Relaxed structures from a DFT study of interstitial O near the interface of SiO2 on Si0.75Ge0.25(001) strained to Si

They can include metastable forms and reference structures, such as a clean host or a free molecule. Learned potentials proposed many of the starting structures, and made any amorphous part.

A periodic cell (Ge40H12O139Si226, charge +1, net moment 1 μB), relaxed in HSE06:
417
Lattice="10.8886 10.8886 0 -10.8886 10.8886 0 0.5327 0.1803 30.2467" pbc="T T T"
O -8.062 8.197 0.186
O 2.829 8.194 0.181
O -2.559 2.715 0.284
O -2.548 13.601 0.275
Si 1.671 7.102 0.617
Si 1.672 17.99 0.623
Si -6.945 9.319 0.657
Si 3.945 9.317 0.654
Si -9.601 12.146 0.724
Si 1.295 12.146 0.721
Si -6.478 15.008 0.665
Si 4.413 15.023 0.652
Si -3.422 7.374 0.781
Si -1.729 9.103 0.755
Si -3.626 12.458 0.777
Si 7.253 12.458 0.782
Si -3.424 18.255 0.789
Si -1.737 19.99 0.77
Si -1.444 3.78 0.868
Si -1.425 14.658 0.861
Si 2.826 5.421 1.869
Si 2.831 16.314 1.869
Si -2.566 5.521 1.993
Si -5.294 8.201 1.953
Si 0.103 8.202 1.978
Si 5.592 8.197 1.957
Si -8.059 10.919 1.995
Si 2.83 10.915 1.993
Si -2.553 16.402 1.989
Si 0.102 19.091 1.984
Si -2.58 10.849 2.097
Si 8.297 10.849 2.107
Si -5.198 13.651 2.067
Si 5.68 13.655 2.061
Si 0.064 2.602 2.184
Si 0.074 13.486 2.188
Si 1.515 4.064 3.32
Si -6.674 6.782 3.266
Si 4.212 6.779 3.269
Si -6.668 12.29 3.33
Si 4.218 12.291 3.327
Si 1.521 14.954 3.319
Si -3.891 4.144 3.401
Si -1.179 6.805 3.378
Si -9.41 9.546 3.356
Si 1.478 9.543 3.353
Si 6.863 9.547 3.412
Si -4.019 9.551 3.402
Si -3.88 15.031 3.405
Si -1.179 17.691 3.384
Si -1.261 12.164 3.518
Si 9.621 12.168 3.52
Si -8.007 8.168 4.662
Si -2.579 8.188 4.702
Si 2.877 8.167 4.664
Si -8.004 13.645 4.714
Si 2.884 13.644 4.714
Ge -5.344 16.336 4.742
Ge 5.539 16.336 4.738
Si -2.583 19.072 4.713
Si -2.574 2.754 4.777
Ge 0.151 5.407 4.751
Ge 0.132 10.817 4.837
Ge -5.365 10.908 4.78
Ge 5.516 10.912 4.784
Si -2.566 13.637 4.78
Ge 0.157 16.293 4.755
Ge 0.13 21.709 4.838
Ge -3.937 6.838 6.122
Ge 1.539 6.824 6.127
Si -6.713 9.495 6.128
Si 4.163 9.503 6.131
Ge -9.364 12.28 6.145
Ge 1.526 12.278 6.143
Si -6.687 14.966 6.148
Si 4.202 14.966 6.144
Ge -3.937 17.724 6.143
Ge 1.549 17.711 6.127
Si -1.219 4.061 6.163
Si -1.268 9.474 6.179
Ge -3.947 12.289 6.17
Ge 6.935 12.297 6.171
Si -1.209 14.941 6.167
Si -1.269 20.365 6.184
Si 0.127 2.729 7.542
Si -2.582 5.433 7.494
Si 2.876 5.439 7.533
Si -5.326 8.186 7.513
Si 0.118 8.15 7.52
Si 5.547 8.196 7.518
Si -8.028 10.863 7.508
Si -2.583 10.874 7.536
Si 2.852 10.869 7.522
Si 8.302 10.885 7.535
Si -5.333 13.64 7.534
Si 0.137 13.609 7.549
Si 5.553 13.649 7.539
Si -2.57 16.307 7.505
Si 2.887 16.327 7.534
Si 0.126 19.038 7.516
Si -6.697 12.258 8.842
Si 4.188 12.271 8.85
Si 1.515 4.066 8.876
Si -1.25 6.796 8.854
Si 4.204 6.833 8.89
Si -3.95 9.515 8.879
Si 1.485 9.507 8.867
Si 6.924 9.534 8.874
Si -1.239 12.248 8.896
Si 9.639 12.268 8.895
Si 1.536 14.944 8.876
Si -3.924 14.958 8.873
Si 6.954 14.986 8.87
Si -1.225 17.672 8.855
Si 4.226 17.713 8.89
Si 1.499 20.394 8.857
Ge 0.099 5.412 10.233
Si -2.579 8.156 10.229
Ge -5.357 10.887 10.231
Ge 5.528 10.913 10.244
Si -8.008 13.608 10.234
Ge -5.31 16.318 10.247
Ge 0.139 16.29 10.239
Si -2.581 19.046 10.185
Si 2.876 19.085 10.244
Ge 0.13 21.755 10.247
Si 2.848 8.197 10.26
Ge 0.118 10.85 10.279
Si -2.581 13.616 10.265
Si 2.897 13.62 10.264
Si 8.297 13.657 10.258
Ge 5.587 16.327 10.286
Ge 1.479 6.8 11.637
Si -1.262 9.465 11.649
Si -6.668 14.936 11.632
Si -1.202 14.927 11.65
Ge -3.906 17.71 11.643
Ge 1.558 17.666 11.631
Si -1.262 20.363 11.583
Si -1.249 4.086 11.672
Ge -3.921 6.844 11.7
Si -6.72 9.566 11.659
Si 4.168 9.568 11.655
Ge 1.553 12.238 11.659
Ge -9.354 12.255 11.657
Ge -3.982 12.26 11.657
Ge 6.877 12.342 11.656
Si 4.233 14.947 11.687
Si 5.556 8.216 12.948
Si 8.257 10.868 12.87
Si 0.106 19.008 12.931
Si 0.132 2.729 12.994
Si 2.858 5.388 12.97
Si 0.086 8.124 13.045
Si -5.35 8.249 13.006
Si -2.653 10.803 12.976
Si 0.167 13.586 13.014
Si -2.537 16.299 13.006
Si -2.559 5.445 13.087
Si -8.028 10.897 13.111
Si 2.875 10.893 13.131
Si -5.37 13.61 13.078
Si 2.929 16.311 13.062
Si 5.53 13.66 13.178
Si 4.193 6.837 14.236
Si -1.236 12.14 14.215
Si 9.595 12.203 14.195
Si 6.914 9.586 14.282
Si -3.855 14.899 14.338
Si 1.428 20.324 14.304
Si 1.52 4.051 14.363
Si 1.492 9.436 14.375
Si -4.02 9.546 14.431
Si 1.579 14.904 14.374
Si -1.149 17.633 14.351
Si 4.244 17.786 14.38
Si -1.258 6.827 14.487
Si -6.716 12.301 14.537
Si 6.962 15.043 14.488
Si 4.173 12.277 14.585
Si 8.481 8.332 15.524
Si 10.902 10.804 15.527
Ge 5.648 5.498 15.563
Si 0.032 10.751 15.611
Si -2.474 13.508 15.635
Si 2.906 8.116 15.731
Si 8.378 13.563 15.653
Si 2.788 19.06 15.73
Ge 0.197 5.429 15.772
Ge -5.136 5.756 15.848
Si -2.641 8.235 15.81
Ge 0.224 16.27 15.753
Si 2.955 2.945 15.902
Ge 5.642 10.879 15.876
Ge -5.312 10.951 15.92
Si 3.01 13.849 15.965
O 1.047 0.932 16.282
O 1.043 11.806 16.348
Ge 6.614 7.433 16.508
Si -0.829 3.652 16.943
Si 4.124 4.567 17.034
Si 9.435 9.83 17.035
Si -0.849 14.54 16.955
Si 1.799 6.582 17.097
Si -6.933 9.636 17.106
Si -1.496 9.781 17.093
Si -3.574 12.117 17.141
Si 7.305 12.086 17.1
Si 4.185 15.503 17.091
Si 1.769 17.449 17.11
Si 4.322 9.337 17.163
Si 0.769 2.037 17.439
O 2.281 2.642 17.43
Ge -3.963 7.188 17.509
Si 0.775 12.933 17.481
O 2.281 13.551 17.461
O 3.016 5.615 17.625
O 8.349 10.917 17.603
O -2.52 10.958 17.641
O 2.993 16.502 17.643
H -7.868 10.562 17.801
H 3.416 10.203 17.996
H -1.299 4.035 18.285
O -5.946 14.838 18.281
H -1.387 14.99 18.257
O -0.859 19.927 18.323
O 1.071 7.232 18.395
O -0.926 8.98 18.404
O 6.788 12.935 18.389
O -3.97 13.093 18.4
O 5 14.895 18.36
O 0.945 17.991 18.407
Si -5.548 8.593 18.624
O 6.839 7.387 18.713
O 0.247 1.263 18.759
O 0.287 12.16 18.81
Si 5.51 8.401 18.994
O -3.564 15.698 19.043
Si 6.304 14.307 19.1
Si -4.601 14.43 19.056
O -1.577 17.519 19.123
Si -0.359 18.609 19.114
O -3.36 4.487 19.163
O -1.313 6.439 19.198
Si -0.275 7.695 19.154
Si -2.891 6.038 19.394
O -4.94 9.887 19.451
Si -3.09 17.158 19.547
O 6.001 9.772 19.711
O -6.13 7.576 19.778
O 4.656 7.533 20.052
Si 0.01 1.278 20.358
Si 0.022 12.163 20.401
O 0.162 8.175 20.631
O 5.836 13.96 20.588
O -5.032 14.122 20.565
O 0.072 19.055 20.6
O -1.563 12.101 20.771
O 9.319 12.134 20.779
O 0.704 2.624 20.882
Si -5.25 10.465 20.938
O -10.229 10.791 20.93
O -6.194 11.771 20.937
O 0.656 13.532 20.941
O -3.153 6.343 20.977
O 0.694 10.808 20.998
O 4.617 11.677 21.082
O -3.223 17.296 21.137
O 3.281 3.048 21.225
Si 5.634 10.436 21.156
O 3.247 13.887 21.222
Si -6.328 7.735 21.383
Si -6.144 13.314 21.421
Si 4.694 13.251 21.473
Si 0.041 9.454 21.613
O -3.852 10.909 21.586
Si -0.006 20.348 21.572
O 1.57 4.996 21.677
Si 4.501 7.726 21.661
O 7.017 11 21.735
O 1.597 15.886 21.677
O 3.047 18.185 21.731
Si 1.799 3.375 21.795
O -6.01 9.285 21.756
O 9.306 9.746 21.828
Si 1.787 14.267 21.818
O -1.54 9.724 21.857
Si -2.299 11.151 21.87
Si 8.599 11.199 21.905
O 2.975 7.346 21.976
O 4.921 9.255 22.016
O -5.339 6.787 22.227
Si -3.869 6.157 22.424
O 5.481 6.73 22.458
Si 2.347 17 22.579
Si -3.904 17.056 22.596
Si 2.247 6.078 22.672
O -3.946 4.597 22.869
O -5.64 13.451 22.95
O 0.77 9.142 23.007
O 5.181 13.463 22.998
O -3.894 15.487 22.982
O 0.738 20.055 22.957
O 1.552 2.803 23.279
O -2.16 11.833 23.317
O 1.564 13.723 23.315
O 3.398 5.238 23.426
O 8.825 11.848 23.355
O 3.497 16.184 23.369
O -3.133 6.973 23.611
O 1.202 6.657 23.747
O 1.364 17.635 23.682
O -3.16 17.914 23.73
Si 6.188 14.416 23.834
Si -4.694 14.384 23.872
H 1.972 3.208 24.043
H 1.994 14.146 24.064
Si 0.63 8.095 24.225
Si 0.684 19.009 24.182
O -0.906 7.884 24.59
O 7.205 13.459 24.639
O -0.827 18.675 24.567
O -3.707 13.427 24.704
Si -2.809 12.084 24.765
Si 8.092 12.113 24.764
Si 3.89 5.1 24.947
O -5.599 15.201 24.93
O 5.332 15.254 24.921
Si 3.92 16.025 24.91
Si -2.314 7.247 24.978
Si -2.255 18.161 25.046
O -3.708 10.791 25.183
O 7.181 10.818 25.167
O 1.42 19.643 25.447
O 1.409 8.66 25.5
O 2.734 15.114 25.543
O 2.717 4.194 25.598
O 4.055 6.555 25.608
O 4.045 17.469 25.6
O -2.122 5.838 25.766
O -1.582 12.34 25.781
O 9.274 12.358 25.828
O -2.124 16.745 25.825
O -3.014 8.339 25.951
O 8.013 8.428 25.998
O 5.478 8.803 25.96
O -5.503 8.863 25.997
H 2.852 10.638 26.118
Si -4.046 9.562 26.191
Si 6.891 9.582 26.187
H -8.009 10.671 26.197
O 0.733 2.686 26.441
O 0.754 13.588 26.396
Si -6.381 7.681 26.693
Si 4.56 7.663 26.677
Si -8.74 9.496 26.682
Si 2.169 9.466 26.674
Si 2.02 14.48 26.848
Si -0.759 2.258 26.935
Si 2.006 3.563 26.899
Si -0.731 13.132 26.893
O -1.538 3.645 27.269
Si -1.917 5.224 27.25
O -7.691 8.406 27.307
O 3.272 8.427 27.29
O -1.517 14.51 27.251
Si -1.912 16.084 27.286
O -7.794 13.515 27.627
O 3.108 13.551 27.586
O -3.987 10.202 27.681
O 6.891 10.228 27.672
O -5.624 15.059 27.689
O 5.287 15.075 27.678
O 5.407 6.844 27.797
O -5.523 6.865 27.808
O 1.103 9.965 27.785
O 1.6 15.699 27.807
O 1.049 20.872 27.767
O 1.602 4.789 27.853
O -0.714 6.062 27.968
O -5.533 12.359 28.01
O 5.347 12.375 28.013
O -0.726 16.929 28.016
O -3.301 5.417 28.05
O -0.525 12.079 28.112
O -3.298 16.235 28.089
O 10.324 12.099 28.16
Si -6.339 13.727 28.291
Si 4.552 13.753 28.274
Si -4.876 16.341 28.364
Si 6.012 16.37 28.352
Si 0.57 5.555 28.822
Si 0.143 10.768 28.808
Si 11.006 10.777 28.821
Si -4.746 11.146 28.751
Si 6.134 11.161 28.751
Si 0.587 16.428 28.825
O -0.96 9.745 29.422
O 9.912 9.748 29.438
O 1.393 6.747 29.534
O 1.405 17.619 29.54
H -3.167 7.314 29.596
O -5.789 10.224 29.575
O 5.098 10.229 29.573
H -3.17 18.198 29.602
O -3.669 11.849 29.718
O 7.212 11.855 29.721
O 0.019 4.492 29.891
O -6.488 14.031 29.874
O 4.385 14.062 29.854
O 0.066 15.342 29.89
H 2.365 2.375 29.99
H 2.378 13.256 29.985
O -5.123 16.262 29.968
O 5.784 16.27 29.96
O -9.923 11.219 30.119
O 0.961 11.226 30.119

A periodic cell (Ge40H12O139Si226), relaxed in HSE06:
417
Lattice="10.8886 10.8886 0 -10.8886 10.8886 0 0.5327 0.1803 30.2467" pbc="T T T"
O -8.046 8.196 0.188
O 2.825 8.194 0.185
O -2.572 2.715 0.3
O -2.533 13.595 0.268
Si 1.671 7.097 0.619
Si 1.699 17.983 0.633
Si -6.926 9.317 0.653
Si 3.946 9.312 0.661
Si -9.604 12.139 0.701
Si 1.3 12.139 0.729
Si -6.485 14.98 0.653
Si 4.427 15.001 0.653
Si -3.421 7.368 0.786
Si -1.719 9.089 0.756
Si -3.611 12.445 0.759
Si 7.253 12.449 0.802
Si -3.426 18.25 0.791
Si -1.73 19.97 0.772
Si -1.466 3.782 0.899
Si -1.411 14.646 0.871
Si 2.826 5.409 1.858
Si 2.848 16.305 1.87
Si -2.584 5.522 2.018
Si -5.289 8.2 1.959
Si 0.103 8.193 1.988
Si 5.592 8.194 1.962
Si -8.054 10.924 1.976
Si 2.833 10.912 2.002
Si -5.197 13.631 2.049
Si -2.551 16.396 1.982
Si 0.109 19.079 1.982
Si -2.571 10.843 2.089
Si 8.307 10.837 2.107
Si 5.676 13.643 2.078
Si 0.064 2.593 2.176
Si 0.079 13.476 2.2
Si 1.509 4.064 3.312
Si -6.672 6.783 3.268
Si 4.205 6.774 3.265
Si -9.411 9.553 3.342
Si -6.671 12.29 3.322
Si 4.21 12.29 3.343
Si 1.522 14.957 3.32
Si -3.909 4.148 3.418
Si -1.189 6.808 3.391
Si 1.472 9.545 3.358
Si 6.861 9.548 3.414
Si -4.017 9.559 3.399
Si -3.889 15.026 3.388
Si -1.182 17.689 3.382
Si -1.266 12.16 3.523
Si 9.621 12.167 3.519
Si -8.014 8.175 4.651
Si -2.589 8.2 4.709
Si 2.872 8.168 4.662
Si -8.007 13.65 4.706
Si 2.877 13.652 4.724
Ge -5.347 16.334 4.734
Si -2.586 19.075 4.712
Si -2.578 2.757 4.775
Ge 0.148 5.407 4.751
Ge 0.126 10.819 4.845
Ge -5.369 10.915 4.772
Ge 5.516 10.914 4.79
Si -2.575 13.641 4.771
Ge 0.153 16.297 4.753
Ge 5.527 16.346 4.753
Ge 0.131 21.711 4.835
Ge 1.53 6.833 6.126
Ge -3.955 6.86 6.131
Si -6.725 9.508 6.113
Si 4.154 9.509 6.13
Ge -9.37 12.29 6.14
Ge 1.509 12.292 6.149
Si -6.696 14.974 6.142
Ge -3.947 17.731 6.138
Ge 1.537 17.727 6.121
Si -1.229 4.069 6.161
Si -1.283 9.486 6.188
Ge -3.96 12.303 6.164
Ge 6.928 12.309 6.174
Si -1.223 14.951 6.159
Si 4.186 14.982 6.156
Si -1.275 20.375 6.182
Si 0.12 2.739 7.537
Si -2.593 5.451 7.484
Si 2.869 5.45 7.528
Si -5.354 8.213 7.516
Si 0.106 8.161 7.518
Si 5.537 8.205 7.515
Si -8.032 10.872 7.499
Si -2.601 10.894 7.538
Si 2.841 10.883 7.517
Si 8.296 10.898 7.534
Si -5.343 13.654 7.531
Si 5.546 13.668 7.54
Si -2.58 16.318 7.501
Si 2.868 16.35 7.539
Si 0.116 19.051 7.516
Si 0.116 13.627 7.551
Si -1.265 6.808 8.848
Si -6.706 12.268 8.834
Si 4.172 12.293 8.843
Si 1.505 4.078 8.869
Si 4.189 6.848 8.887
Si -3.981 9.547 8.879
Si 1.465 9.529 8.861
Si 6.911 9.551 8.868
Si -1.267 12.276 8.9
Si 9.632 12.285 8.895
Si -3.94 14.979 8.872
Si 1.506 14.975 8.876
Si 6.945 15.015 8.865
Si -1.243 17.69 8.852
Si 4.192 17.749 8.896
Si 1.492 20.413 8.852
Ge 0.083 5.42 10.223
Ge 5.567 5.453 10.249
Si -2.606 8.178 10.203
Si 2.826 8.217 10.246
Si 8.292 8.178 10.181
Ge 5.515 10.938 10.233
Si -8.016 13.616 10.222
Si 2.875 13.65 10.248
Si 8.293 13.69 10.248
Ge 0.13 21.773 10.242
Ge -5.371 10.925 10.251
Ge 0.095 10.88 10.27
Si -2.606 13.646 10.279
Ge 0.111 16.315 10.251
Ge 5.572 16.37 10.268
Si 2.838 19.11 10.271
Ge 1.453 6.818 11.617
Ge 6.955 6.86 11.646
Si -1.31 9.498 11.619
Si 9.619 9.499 11.568
Si 4.137 9.599 11.631
Ge 1.516 12.287 11.646
Ge 6.864 12.384 11.628
Si -6.682 14.944 11.617
Si -1.242 4.091 11.684
Ge -3.923 6.867 11.693
Si -6.736 9.593 11.669
Ge -9.357 12.276 11.656
Ge -4.014 12.317 11.691
Si -1.246 14.973 11.668
Si 4.204 15.002 11.652
Ge 1.492 17.707 11.668
Si 8.261 10.916 12.822
Si 2.836 5.393 12.929
Si 5.52 8.265 12.932
Si 0.145 2.736 13.022
Si 0.025 8.143 12.989
Si -5.345 8.279 12.999
Si -2.674 10.839 12.976
Si 0.135 13.635 13.016
Si -2.575 16.349 13.035
Si 0.021 19.032 12.992
Si -2.56 5.463 13.079
Si -8.039 10.927 13.124
Si 2.839 10.935 13.095
Si -5.388 13.685 13.128
Si 5.511 13.725 13.119
Si 2.9 16.345 13.052
Si 4.145 6.848 14.174
Si 6.9 9.674 14.205
Si -1.283 12.202 14.219
Si 9.61 12.183 14.2
Si 1.394 9.485 14.288
Si 1.415 20.343 14.3
Si 1.545 4.07 14.379
Si -4.032 9.582 14.441
Si -3.928 15.041 14.419
Si 1.52 14.981 14.382
Si 4.259 17.798 14.352
Si -1.265 6.847 14.483
Si 4.129 12.381 14.499
Si 6.969 15.041 14.467
Si -1.306 17.725 14.453
Si -6.729 12.34 14.559
Ge 5.608 5.711 15.644
Si 2.789 8.141 15.574
Si 8.172 8.349 15.625
Si 10.866 10.746 15.569
Si -0.013 10.792 15.59
Si -2.518 13.585 15.631
Si 8.392 13.56 15.64
Ge 5.632 11.033 15.723
Si 2.816 19.082 15.685
Ge 0.2 5.448 15.769
Ge -5.125 5.753 15.819
Si -2.648 8.262 15.808
Ge 0.166 16.351 15.778
Ge -5.314 10.996 15.941
Si 2.974 13.9 15.929
Si 2.996 2.994 15.958
O 1.009 0.887 16.314
O 1.041 11.807 16.325
Si 4.46 9.254 16.7
Si -0.818 3.652 16.93
Ge 6.27 7.68 16.854
Si -0.854 14.56 16.946
Si 9.356 9.73 17.048
Si 4.17 4.648 17.081
Si 1.798 6.628 17.077
Si -6.925 9.641 17.099
Si -1.524 9.826 17.097
Si 7.315 12.077 17.073
Si 4.191 15.51 17.061
Si 1.807 17.493 17.077
Si -3.581 12.195 17.165
Si 0.769 2.02 17.443
O 2.279 2.623 17.438
O 2.274 13.564 17.43
Ge -3.96 7.175 17.488
Si 0.769 12.943 17.451
O 2.991 5.654 17.632
O 8.349 10.914 17.603
O -2.532 11.018 17.643
O 3.012 16.521 17.608
H -7.874 10.54 17.811
H 3.984 9.56 18.073
H -1.298 4.038 18.268
O 4.997 14.893 18.333
O -5.844 15.011 18.346
H -1.393 14.95 18.262
O -0.978 19.763 18.332
O 1.052 7.297 18.358
O -0.963 9.018 18.412
O 6.783 12.927 18.354
O -3.951 13.183 18.425
O 1.097 18.133 18.387
Si -5.539 8.572 18.605
O 0.281 1.255 18.782
O 0.279 12.169 18.782
Si -0.293 7.725 19.135
Si 6.194 8.094 19.137
Si 6.297 14.29 19.072
Si -4.529 14.527 19.141
O -3.37 4.476 19.152
O -1.318 6.455 19.176
Si -0.238 18.579 19.162
O -3.433 15.74 19.251
Si -2.889 6.025 19.379
O -4.903 9.853 19.433
O -1.184 17.264 19.374
O 6.102 9.694 19.513
O 4.898 7.399 19.848
O -6.11 7.556 19.768
O 7.493 7.499 19.89
Si -2.647 16.961 20.008
Si 0.071 1.308 20.378
Si 0.025 12.16 20.372
O 0.134 8.184 20.625
O 5.825 13.913 20.552
O -5.003 14.136 20.626
O 0.248 19.149 20.59
O -1.557 12.103 20.761
O 9.385 12.144 20.79
O 0.74 2.681 20.862
Si -5.224 10.446 20.909
O -6.159 11.756 20.876
O 0.67 13.517 20.923
O -3.135 6.306 20.972
Si 5.755 10.317 20.981
O 0.697 10.804 20.967
O -10.125 10.869 21.011
O 4.708 11.55 20.997
O 3.265 13.724 21.234
O -7.571 13.896 21.27
Si -6.302 7.722 21.372
Si 4.736 13.118 21.432
Si -6.105 13.274 21.437
Si 4.759 7.549 21.458
Si 0.046 9.464 21.607
O -3.835 10.891 21.573
O 7.105 10.933 21.595
O 1.696 15.832 21.617
O -2.594 16.664 21.593
Si 0.115 20.393 21.601
O 1.667 5.007 21.675
O -5.991 9.275 21.737
O 3.077 18.168 21.73
Si 1.838 3.385 21.802
O 3.225 7.235 21.831
O 9.421 9.748 21.838
Si 1.826 14.21 21.798
O 5.154 9.08 21.855
O -1.52 9.755 21.91
Si -2.294 11.174 21.875
Si 8.657 11.169 21.873
O 5.768 6.506 22.166
O -5.312 6.781 22.224
Si -3.856 6.116 22.416
Si 2.376 16.964 22.547
Si 2.425 6.078 22.615
Si -3.728 16.816 22.742
O -3.964 4.554 22.852
O 0.797 9.151 22.991
O -5.618 13.299 22.979
O 5.241 13.343 22.956
O 0.823 20.059 23.004
O 1.538 2.828 23.284
O 8.805 11.812 23.336
O -2.195 11.904 23.306
O 1.559 13.717 23.307
O -3.922 15.333 23.326
O 3.535 5.216 23.415
O 3.521 16.167 23.363
O -3.106 6.907 23.615
O 1.345 17.577 23.622
O 1.424 6.724 23.694
Si 6.193 14.343 23.803
O -3.267 17.844 23.895
Si -4.786 14.186 24.042
H 1.86 3.286 24.064
H 1.982 14.145 24.055
Si 0.703 8.079 24.191
Si 0.683 18.947 24.162
O -0.819 7.73 24.528
O -0.855 18.642 24.475
O 7.222 13.425 24.641
Si -2.786 12.002 24.798
Si 8.107 12.077 24.756
O -3.829 13.225 24.903
O 5.313 15.152 24.895
Si 3.936 15.978 24.898
Si 3.865 5.037 24.973
Si -2.244 7.151 24.961
O -5.793 14.906 25.072
Si -2.234 18.136 25.095
O -3.562 10.621 25.157
O 7.212 10.783 25.19
O 1.402 8.678 25.498
O 2.727 15.099 25.534
O 1.382 19.48 25.499
O 2.551 4.315 25.587
O 4.174 6.478 25.615
O 4.097 17.408 25.609
O -2.075 5.731 25.738
O -1.54 12.306 25.779
O 9.305 12.329 25.804
O -2.033 16.729 25.874
O -2.908 8.226 25.985
O -5.412 8.772 25.987
O 5.536 8.761 25.984
O 8.091 8.419 26.066
H -8.063 10.584 26.088
H 2.911 10.6 26.145
Si -3.95 9.451 26.202
Si 6.941 9.553 26.219
O 0.779 13.56 26.403
O 0.747 2.652 26.472
Si -6.332 7.63 26.69
Si 4.617 7.613 26.682
Si -8.742 9.416 26.658
Si 2.205 9.43 26.678
Si 2.044 14.454 26.847
Si -0.748 2.208 26.939
Si 2.003 3.561 26.904
Si -0.702 13.098 26.9
Si -1.886 5.166 27.243
O -1.532 3.583 27.302
O -7.635 8.384 27.281
O 3.297 8.355 27.256
O -1.484 14.475 27.279
Si -1.857 16.056 27.327
O -7.711 13.532 27.514
O 3.146 13.525 27.564
O -3.946 10.155 27.669
O 6.92 10.207 27.701
O -5.524 15.033 27.711
O 5.331 15.046 27.676
O -5.497 6.83 27.831
O 5.452 6.823 27.832
O 1.159 9.93 27.811
O 1.641 15.66 27.829
O 1.086 20.82 27.772
O -0.67 6.016 27.926
O 1.634 4.709 27.961
O -3.263 5.4 28.045
O -5.506 12.326 28.004
O 5.372 12.353 28.013
O -0.49 12.039 28.112
O 10.33 12.032 28.147
O -3.237 16.231 28.134
O -0.675 16.9 28.059
Si -6.292 13.713 28.258
Si 4.58 13.732 28.268
Si -4.817 16.325 28.397
Si 6.052 16.337 28.36
Si -4.708 11.112 28.732
Si 0.579 5.54 28.844
Si 0.179 10.733 28.816
Si 11.027 10.723 28.815
Si 6.148 11.143 28.764
Si 0.64 16.396 28.852
O -0.932 9.712 29.42
O 9.932 9.7 29.434
O 1.391 6.753 29.531
O 1.457 17.599 29.544
H -3.164 7.302 29.601
O -5.75 10.197 29.566
O 5.098 10.218 29.576
H -3.178 18.211 29.603
O -3.631 11.826 29.695
O 7.213 11.843 29.743
O -6.502 14.024 29.838
O 4.393 14.05 29.845
H 2.34 2.359 29.944
O -0.019 4.529 29.933
O 0.118 15.318 29.924
H 2.375 13.246 29.983
O -5.094 16.24 29.994
O 5.826 16.231 29.967
O -9.914 11.187 30.113
O 0.976 11.205 30.134
